First-principles data

HSE06 hybrid DFT gives CaSb₂RuO₆ in R3 (uniaxial strain ε = -3% along [0001]) (remark: doubtful) an E_strained − E_unstrained of 3.189 meV/atom and a uniaxial stress (tension positive) of -2.052 GPa.
r2SCAN meta-GGA gives Rb2LiAsF6 in Fm-3m (-3.6% uniaxial strain along [001], other dimensions held) an E_strained − E_unstrained of 4.507 meV/atom and a uniaxial stress (tension positive) of -2.985 GPa.
r2SCAN meta-GGA predicts that TaAsP in P2/c (-1.6% uniaxial strain along [010]) has an E_strained − E_unstrained of 3.535 meV/atom and a uniaxial stress (tension positive) of -4.121 GPa.
DFT (PBEsol) gives InGa3Al2As2Sb4 in P1 (+1% uniaxial strain along [010]) an E_strained − E_unstrained of 0.668 meV/atom and a uniaxial stress (tension positive) of 0.818 GPa.
DFT (PBEsol) gives Ba3SrNb2O9 in P-3m1 (+4.5% shear strain between [0001] and [11-20]) an E_strained − E_unstrained of 5.253 meV/atom and a shear stress σ_s of 2.438 GPa.
r2SCAN meta-GGA gives Sr4Ga6O12S in I-43m (+0.75% biaxial strain in the (001) plane) an E_strained − E_unstrained of 0.400 meV/atom and a mean in-plane stress σ_∥ (positive = tensile) of 0.537 GPa.
PET-OMat-S (machine-learned potential) gives LaCoGe3 in I4mm (-2% biaxial strain in the (001) plane) an E_strained − E_unstrained of 8.571 meV/atom and a mean in-plane stress σ_∥ (positive = tensile) of -3.793 GPa.
PET-MAD-S 1.6 (machine-learned potential) gives Cd₃SbBr₃ in Pm-3m ((111) plane strained biaxially by -1.2%) an E_strained − E_unstrained of 1.541 meV/atom and a mean in-plane stress σ_∥ (positive = tensile) of -0.736 GPa.
rev-vdW-DF2 gives ordered W₀.₅Mo₀.₅Se₀.₂₅Te₁.₇₅ in P3m1 (uniaxial strain ε = -1% along [1-100]) an E_strained − E_unstrained of 1.040 meV/atom and a uniaxial stress (tension positive) of -1.314 GPa.
DFT (PBEsol) gives In2Si2O7 in C2/m (+1% uniaxial strain along [001]) an E_strained − E_unstrained of 0.484 meV/atom and a uniaxial stress (tension positive) of 1.453 GPa.
HSE06 hybrid DFT predicts that Fe₃B (triiron boride) in Pnma (uniaxial strain ε = +1% along [001]) (remark: doubtful) has an E_strained − E_unstrained of 0.818 meV/atom and a uniaxial stress (tension positive) of 1.730 GPa.
EAM (force field) gives Pt₇Pb in Fm-3m ((110) plane strained biaxially by +2%) an E_strained − E_unstrained of 3.184 meV/atom and a mean in-plane stress σ_∥ (positive = tensile) of 1.685 GPa.
DFT (PBEsol) predicts that CaCu₃O₄ in Cmmm (uniaxial strain ε = -1% along [010]) (remark: doubtful) has an E_strained − E_unstrained of 1.028 meV/atom and a uniaxial stress (tension positive) of -2.721 GPa.
rigid-ion Morse (force field) predicts that Mg2ZnO3 in I4/mmm (+1% biaxial strain in the (100) plane, other dimensions held) has an E_strained − E_unstrained of 2.364 meV/atom and a mean in-plane stress σ_∥ (positive = tensile) of 3.961 GPa.
revTPSS predicts that RuAl₂ in I4/mmm (uniaxial strain ε = +0.5% along [001]) has an E_strained − E_unstrained of 0.218 meV/atom and a uniaxial stress (tension positive) of 1.083 GPa.
DFT (PBEsol) predicts that β-cristobalite silicon(IV) oxide in I-42d (+2.25% shear deformation between [100] and [001]) has an E_strained − E_unstrained of 0.538 meV/atom and a shear stress σ_s of 0.513 GPa.
PET-OMAD-S+D3(BJ) (machine-learned potential) predicts that P4S9 in P21/c (+2% uniaxial strain along [100]) has an E_strained − E_unstrained of 0.529 meV/atom and a uniaxial stress (tension positive) of 0.353 GPa.
DFT-LDA predicts that ordered Hf₀.₅Zr₀.₅IrCoIn in P-4m2 ((001) plane strained biaxially by -0.8%) (remark: doubtful) has an E_strained − E_unstrained of 0.308 meV/atom.
MACE-MPA-0 (machine-learned potential) gives W3CrO12 in Cm (+2% biaxial strain in the (001) plane) an E_strained − E_unstrained of 8.392 meV/atom and a mean in-plane stress σ_∥ (positive = tensile) of 4.241 GPa.
DFT (PBEsol) gives In₃PAs₂ in Imm2 ((001) plane strained biaxially by +1.6%) an E_strained − E_unstrained of 3.095 meV/atom and a mean in-plane stress σ_∥ (positive = tensile) of 1.154 GPa.
SevenNet-l3i5 (machine-learned potential) predicts that Ge₆TeSe₃S₂ in P1 ((001) in-plane biaxial strain of -3%, no out-of-plane cell relaxation) has an E_strained − E_unstrained of 12.04 meV/atom and a mean in-plane stress σ_∥ (positive = tensile) of -2.797 GPa.
MACE-MPA-0 (machine-learned potential) predicts that Ta₃W₂Mo₃ in Immm (uniaxial strain ε = +2.4% along [010]) has an E_strained − E_unstrained of 7.687 meV/atom and a uniaxial stress (tension positive) of 6.173 GPa.
DFT-LDA gives ordered AgCl₀.₅I₀.₅ in P3m1 (uniaxial strain ε = +1.5% along [11-20]) an E_strained − E_unstrained of 0.265 meV/atom and a uniaxial stress (tension positive) of 0.231 GPa.
DFT (PBEsol) gives MgCu2O3 in Pmmn (+1% uniaxial strain along [100]) an E_strained − E_unstrained of 0.729 meV/atom and a uniaxial stress (tension positive) of 2.635 GPa.
GFN1-xTB (tight binding) predicts that ordered Ga₀.₂₅Al₀.₇₅P in Pmm2 ((100) plane strained biaxially by +1.5%) has an E_strained − E_unstrained of 3.853 meV/atom and a mean in-plane stress σ_∥ (positive = tensile) of 1.951 GPa.
DFT (PBEsol) gives Ti₃Pt₂NiSi₃ in P3m1 (uniaxial strain ε = -1% along [11-20]) an E_strained − E_unstrained of 1.073 meV/atom and a uniaxial stress (tension positive) of -2.059 GPa.
PET-MAD-S 1.6 (machine-learned potential) gives Ir₇Sn in Fm-3m (uniaxial strain ε = +0.8% along [110]) an E_strained − E_unstrained of 1.217 meV/atom and a uniaxial stress (tension positive) of 3.238 GPa.
PET-OMat-S (machine-learned potential) gives FeIr3 in Pm-3m (+0.8% uniaxial strain along [001]) an E_strained − E_unstrained of 0.741 meV/atom and a uniaxial stress (tension positive) of 2.161 GPa.
PET-MAD-S 1.6+D3(BJ) (machine-learned potential) gives C₄H₅NO₄S in P-1 ((100) plane strained biaxially by +1%) an E_strained − E_unstrained of 0.117 meV/atom and a mean in-plane stress σ_∥ (positive = tensile) of 0.187 GPa.
PET-OMAD-S (machine-learned potential) gives ZnSnGePAs in P1 (+2% biaxial strain in the (001) plane, other dimensions held) an E_strained − E_unstrained of 7.094 meV/atom and a mean in-plane stress σ_∥ (positive = tensile) of 2.530 GPa.
PET-OMAD-S (machine-learned potential) gives Ag₁₀AlCd in C2/m ((010) plane strained biaxially by -1.5%) an E_strained − E_unstrained of 3.934 meV/atom and a mean in-plane stress σ_∥ (positive = tensile) of -2.529 GPa.
MS-PBEl gives Cs₂LiYI₆ in Fm-3m (uniaxial strain ε = +2% along [110]) an E_strained − E_unstrained of 0.806 meV/atom and a uniaxial stress (tension positive) of 0.242 GPa.